Computed values

transition-state theory on r²SCAN+rVV10 predicts that the reaction Ru(PhEt)(Et-chd) → Ru(PhEt)* + Et-chd* (Ru(PhEt)(Et-chd) = (1-ethyl-1,4-cyclohexadiene)(ethylbenzene)ruthenium) on clean W(110) (supercell area 1.13 nm², p_gas = 10 Pa) (remark: this method missed its lab check on sticking probabilities; crowded by its periodic images; from a constrained structure, not a true saddle; the adsorbed molecule has a nearly broken bond; with estimated vibrations) has a log₁₀ of the net reaction rate per surface site (s⁻¹) at 150 °C, side reactions ignored of 3.8, a log₁₀ of the net reaction rate per surface site (s⁻¹) at 250 °C, side reactions ignored of 4.1, a log₁₀ of the net reaction rate per surface site (s⁻¹) at 350 °C, side reactions ignored of 4.1 and a log₁₀ of the net reaction rate per surface site (s⁻¹) at 450 °C, side reactions ignored of 4.0.

transition-state theory on rev-vdW-DF2//r²SCAN+rVV10 predicts that the reaction O-H* + AlMe2(OiPr) → O-AlMe2* + iPrOH (AlMe2(OiPr) = isopropoxodimethylaluminium) on methylated a-SiO2 (SiOCH model) with 2.8 Si-CH3 and 1.4 OH per nm² (supercell area 1.45 nm², p_gas = 10 Pa) (remark: this method missed its lab check on sticking probabilities; an upper limit; no saddle was found; one patch of a glass that a learned potential made; the slab may have a lower form) has a log10 of the reactive sticking coefficient at 250 °C of 0.0.

harmonic transition-state theory on RPBE//rev-vdW-DF2 gives the reaction Ru(dmbd)(CO)3* + O* → Ru(dmbd)(CO)2* + CO2* on Ru(0001) (dmbd: 2,3-dimethylbutadiene) (remark: a ligand is bound by another atom than usual; only an estimate, as no saddle converged) a log10 of the forward reaction rate per site in s⁻¹ at unit coverages and 200 °C of -3.7, a log10 of the forward reaction rate per site in s⁻¹ at unit coverages and 300 °C of -0.6 and a log10 of the forward reaction rate per site in s⁻¹ at unit coverages and 400 °C of 1.6.

a collision-limit estimate on CCSD(T)//PBE0-D3(BJ) predicts that the gas-phase reaction Fe(C6H6)(chd) → Fe(chd) + C6H6 (chd: 1,3-cyclohexadiene) (remark: not checked against measurements; a large T1 diagnostic; the program warned about an electronic state) has a log10 of an upper bound on the high-pressure rate constant in s⁻¹ at 200 °C of -15.3, a log10 of an upper bound on the high-pressure rate constant in s⁻¹ at 300 °C of -9.0 and a log10 of an upper bound on the high-pressure rate constant in s⁻¹ at 400 °C of -4.7.

CCSD(T)//ωB97X-D3(BJ) gives the gas-phase dissociative ionization e⁻ + PH(tBu) → P(tBu) + H⁺ + 2 e⁻ (remark: not checked against measurements) a thermochemical onset at 0 K of 16.81 eV.

r²SCAN ΔSCF on r²SCAN+rVV10 geometries gives a C atom (in C10H10Co2O4; bonded to C and 2 Co, and to 3 Rh of the surface) of reacted dicobalt hexacarbonyl tert-butylacetylene (split into C10H10Co2O4 (on Rh) and 2 × CO (on Rh)) on clean Rh(111) (surface coverage 1.01 nm⁻²) (remark: its lab check passed, but had no case like this; other products may be lower) a C 1s binding energy (referenced to the Fermi level, calibrated to one measured line) of 283.98 eV.

r2SCAN meta-GGA gives F occupying the oxygen site in amorphous 1:4:1 In-Ga-Zn oxide (at an O site with original bond lengths of 1.85, 1.90 and 2.13 Å (Ga–O) and 2.20 Å (Zn–O)) (remark: a learned potential made the glass; not checked against measurements; one site in one model) an O-vacancy filling reaction energy vs. ½F2 (q_empty = 0, q_filled = +1, EF at CBM, favorable below zero) of -4.65 eV and an O-vacancy filling reaction energy vs. ½F2 (q_empty = +2, q_filled = +1, EF at CBM, favorable below zero) of -4.44 eV.

r²SCAN on HSE06 geometries gives the complex formed by N incorporated on the O sublattice and N incorporated on the O sublattice (N_{O}–N_{O}) in alpha-aluminum(III) oxide (-1 charge state, S = 1/2, symmetry close to C1) a summed spin population Σρ(Al) of 0.04 electrons, a summed spin population Σρ(N) of 0.87 electrons and a summed spin population Σρ(O) of 0.09 electrons.